First-principles data

With r²SCAN+rVV10//rev-vdW-DF2, we obtain for adsorbed NiF₂ on Ni–Si-terminated NiSi(010) (lattice constants ordered b < a < c) (remark: the same calculation in rev-vdW-DF2 missed its lab check on binding energies; some starts fell apart, so it may be short-lived) a harmonic free energy of adsorption at 10 Pa (200 °C) of -1.89 eV, a harmonic free energy of adsorption at 10 Pa (300 °C) of -1.64 eV and a harmonic free energy of adsorption at 10 Pa (400 °C) of -1.38 eV.

With r²SCAN+rVV10//rev-vdW-DF2, we obtain for adsorbed N₂H₄ on Ir(111) (remark: the same calculation in rev-vdW-DF2 missed its lab check on binding energies) a harmonic free energy of adsorption at 10 Pa (200 °C) of -0.68 eV, a harmonic free energy of adsorption at 10 Pa (300 °C) of -0.42 eV and a harmonic free energy of adsorption at 10 Pa (400 °C) of -0.16 eV.

Calculations on cyclo[CH2CH2CH2CHCH] adsorbed on Mo(110) with rev-vdW-DF2 (remark: this method missed its lab check on binding energies) yield a harmonic free energy of adsorption at 10 Pa (200 °C) of -0.54 eV, a harmonic free energy of adsorption at 10 Pa (300 °C) of -0.27 eV and a harmonic free energy of adsorption at 10 Pa (400 °C) of 0.01 eV.

Calculations on adsorbed CH₂F₂ on Rh(111) with rev-vdW-DF2 (remark: this method missed its lab check on binding energies) yield a harmonic free energy of adsorption at 10 Pa (200 °C) of 0.83 eV, a harmonic free energy of adsorption at 10 Pa (300 °C) of 1.04 eV and a harmonic free energy of adsorption at 10 Pa (400 °C) of 1.24 eV.

With optB88-vdW//rev-vdW-DF2, we obtain for SiCl₃OC(CH₃)(CHC(CH₃)(O)) on CoSi₂(111) terminated by silicon (remark: the same calculation in rev-vdW-DF2 missed its lab check on binding energies; a lower, chelated state may have been missed) a harmonic free energy of adsorption at 10 Pa (200 °C) of 0.23 eV, a harmonic free energy of adsorption at 10 Pa (300 °C) of 0.55 eV and a harmonic free energy of adsorption at 10 Pa (400 °C) of 0.86 eV.

With RPBE//rev-vdW-DF2, we obtain for cyclo-C(CH₂CH₃)CH₂CH₂CHCHCH_ads at the Ru(101̄1) surface (remark: the same calculation in rev-vdW-DF2 missed its lab check on binding energies) a harmonic free energy of adsorption at 10 Pa (200 °C) of 0.54 eV, a harmonic free energy of adsorption at 10 Pa (300 °C) of 0.84 eV and a harmonic free energy of adsorption at 10 Pa (400 °C) of 1.13 eV.

With rev-vdW-DF2, we obtain for SiBr2 adsorbed on Si-terminated tetragonal MoSi2(112) (remark: this method missed its lab check on binding energies) a harmonic free energy of adsorption at 10 Pa (200 °C) of -0.86 eV, a harmonic free energy of adsorption at 10 Pa (300 °C) of -0.60 eV and a harmonic free energy of adsorption at 10 Pa (400 °C) of -0.33 eV.

With r²SCAN+rVV10//rev-vdW-DF2, we obtain for CH3CH(OH)CH2NCH2 adsorbed on Ni-terminated δ-Ni2Si(100) (axes b < a < c) (remark: the same calculation in rev-vdW-DF2 missed its lab check on binding energies) a harmonic free energy of adsorption at 10 Pa (200 °C) of -0.77 eV, a harmonic free energy of adsorption at 10 Pa (300 °C) of -0.49 eV and a harmonic free energy of adsorption at 10 Pa (400 °C) of -0.21 eV.

Calculations on cyclo[CH2CH2CH2CH2CH2] adsorbed on Si-terminated C49-TiSi2(021) (axes a < c < b) with optB88-vdW//rev-vdW-DF2 (remark: the same calculation in rev-vdW-DF2 missed its lab check on binding energies) yield a harmonic free energy of adsorption at 10 Pa (200 °C) of 0.66 eV, a harmonic free energy of adsorption at 10 Pa (300 °C) of 0.89 eV and a harmonic free energy of adsorption at 10 Pa (400 °C) of 1.11 eV.

With optB88-vdW//rev-vdW-DF2, we obtain for Al(C₂H₅)₂Br on Al-terminated γ-TiAl(110) (remark: the same calculation in rev-vdW-DF2 missed its lab check on binding energies; some starts fell apart, so it may be short-lived) a harmonic free energy of adsorption at 10 Pa (200 °C) of -0.11 eV, a harmonic free energy of adsorption at 10 Pa (300 °C) of 0.17 eV and a harmonic free energy of adsorption at 10 Pa (400 °C) of 0.45 eV.

Calculations on adsorbed PH₃ on Cu(111) with optB88-vdW//rev-vdW-DF2 (remark: the same calculation in rev-vdW-DF2 missed its lab check on binding energies) yield a harmonic free energy of adsorption at 10 Pa (200 °C) of 0.31 eV, a harmonic free energy of adsorption at 10 Pa (300 °C) of 0.52 eV and a harmonic free energy of adsorption at 10 Pa (400 °C) of 0.73 eV.

Calculations on cyclic surface species [CH₂CH₂CH₂CHCH] on the Al termination of Al₃Ti(110) with rev-vdW-DF2 (remark: this method missed its lab check on binding energies) yield a harmonic free energy of adsorption at 10 Pa (200 °C) of 0.66 eV, a harmonic free energy of adsorption at 10 Pa (300 °C) of 0.89 eV and a harmonic free energy of adsorption at 10 Pa (400 °C) of 1.13 eV.

Calculations on CH3NH2 adsorbed on Al/Co-terminated CoAl(110) with RPBE//rev-vdW-DF2 (remark: the same calculation in rev-vdW-DF2 missed its lab check on binding energies) yield a harmonic free energy of adsorption at 10 Pa (200 °C) of 0.79 eV, a harmonic free energy of adsorption at 10 Pa (300 °C) of 1.04 eV and a harmonic free energy of adsorption at 10 Pa (400 °C) of 1.29 eV.

With RPBE//rev-vdW-DF2, we obtain for Pt(CH₂CHCH₂)₂ on the Si-terminated PtSi(011) surface (axes b < a < c) (remark: the same calculation in rev-vdW-DF2 missed its lab check on binding energies) a harmonic free energy of adsorption at 10 Pa (200 °C) of -1.01 eV, a harmonic free energy of adsorption at 10 Pa (300 °C) of -0.73 eV and a harmonic free energy of adsorption at 10 Pa (400 °C) of -0.45 eV.

Calculations on Ru/Si-terminated CsCl-structured RuSi(110) with adsorbed cyclo[C(CH₂CH₃)CH₂CH₂CH₂CH] with rev-vdW-DF2 (remark: this method missed its lab check on binding energies) yield a harmonic free energy of adsorption at 10 Pa (200 °C) of 0.45 eV, a harmonic free energy of adsorption at 10 Pa (300 °C) of 0.74 eV and a harmonic free energy of adsorption at 10 Pa (400 °C) of 1.02 eV.

Calculations on O₂ on the Si-terminated IrSi(011) surface (axes b < a < c) with RPBE//rev-vdW-DF2 (remark: the same calculation in rev-vdW-DF2 missed its lab check on binding energies; some starts fell apart, so it may be short-lived) yield a harmonic free energy of adsorption at 10 Pa (200 °C) of -0.46 eV, a harmonic free energy of adsorption at 10 Pa (300 °C) of -0.21 eV and a harmonic free energy of adsorption at 10 Pa (400 °C) of 0.03 eV.

Calculations on AlH₂Br/Al₃Sc(111) with mixed Al/Sc termination with optB88-vdW//rev-vdW-DF2 (remark: the same calculation in rev-vdW-DF2 missed its lab check on binding energies; some starts fell apart, so it may be short-lived) yield a harmonic free energy of adsorption at 10 Pa (200 °C) of -0.48 eV, a harmonic free energy of adsorption at 10 Pa (300 °C) of -0.23 eV and a harmonic free energy of adsorption at 10 Pa (400 °C) of 0.02 eV.

With RPBE//rev-vdW-DF2, we obtain for CH₃CHNCH₃/RhSi(011) (MnP-type, Si-terminated, axes b < a < c) (remark: the same calculation in rev-vdW-DF2 missed its lab check on binding energies) a harmonic free energy of adsorption at 10 Pa (200 °C) of 0.68 eV, a harmonic free energy of adsorption at 10 Pa (300 °C) of 0.94 eV and a harmonic free energy of adsorption at 10 Pa (400 °C) of 1.19 eV.

Calculations on Ni(CH2CHCH2)2 adsorbed on Ni(111) with rev-vdW-DF2 (remark: this method missed its lab check on binding energies) yield a harmonic free energy of adsorption at 10 Pa (200 °C) of -0.79 eV, a harmonic free energy of adsorption at 10 Pa (300 °C) of -0.51 eV and a harmonic free energy of adsorption at 10 Pa (400 °C) of -0.23 eV.

Calculations on Al(CH₃)BrCl adsorbate on Al₃Ta(110), Al-terminated with r²SCAN+rVV10//rev-vdW-DF2 (remark: the same calculation in rev-vdW-DF2 missed its lab check on binding energies) yield a harmonic free energy of adsorption at 10 Pa (200 °C) of -0.83 eV, a harmonic free energy of adsorption at 10 Pa (300 °C) of -0.56 eV and a harmonic free energy of adsorption at 10 Pa (400 °C) of -0.30 eV.

Calculations on AlCpI2 adsorbed on Al/Ir-terminated IrAl(110) with RPBE//rev-vdW-DF2 (remark: the same calculation in rev-vdW-DF2 missed its lab check on binding energies; some starts fell apart, so it may be short-lived) yield a harmonic free energy of adsorption at 10 Pa (200 °C) of -0.12 eV, a harmonic free energy of adsorption at 10 Pa (300 °C) of 0.21 eV and a harmonic free energy of adsorption at 10 Pa (400 °C) of 0.53 eV.

Calculations on AlHF₂/NiAl(110) with mixed Al/Ni termination with rev-vdW-DF2 (remark: this method missed its lab check on binding energies) yield a harmonic free energy of adsorption at 10 Pa (200 °C) of -0.61 eV, a harmonic free energy of adsorption at 10 Pa (300 °C) of -0.35 eV and a harmonic free energy of adsorption at 10 Pa (400 °C) of -0.10 eV.